1. YRu2RhSi2 [Cmmm]: PBEsol a 5.533 Å, unit-cell edge length b 9.487 Å, c lattice constant 3.603 Å, crystallographic density D_x 7.903 g/cm³, ⟨d_NN⟩ 2.523 Å, distance from silicon to the closest atom in its first coordination shell 2.397 Å
2. tetragonal Mo2N: PBE a 4.252 Å, c lattice constant 8.016 Å, crystallographic density D_x 9.436 g/cm³, ⟨d_NN⟩ 2.092 Å, distance from molybdenum to the closest atom in its first coordination shell 2.092 Å, longest Mo bond length in the first coordination shell 2.128 Å [experimental value: a = 4.21, c = 8.06 Å (tetragonal), density 9.3 g/cm³ (β, tetragonal)]
3. orthorhombic Sc2InGaN4 [Cmmm]: PBE a 6.373 Å, unit-cell edge length b 9.173 Å, c lattice constant 3.165 Å, crystallographic density D_x 5.931 g/cm³, ⟨d_NN⟩ 2.210 Å
4. orthorhombic Ti2PtPdSi2 [Pmn2_1], [001] axis strained uniaxially by -2.4%: r2SCAN a 3.821 Å, unit-cell edge length b 6.382 Å, c lattice constant 7.189 Å, crystallographic density D_x 8.588 g/cm³, ⟨d_NN⟩ 2.451 Å, distance from titanium to the closest atom in its first coordination shell 2.609 Å